Simulation summary

Formula	Space group	System	Method	out-of-plane displacement of outer fluorine atoms (positive away from the slab centre) [Å]
SnF3(100)	Fm-3m	F-terminated, with Sn2F4 beneath	r²SCAN	-0.28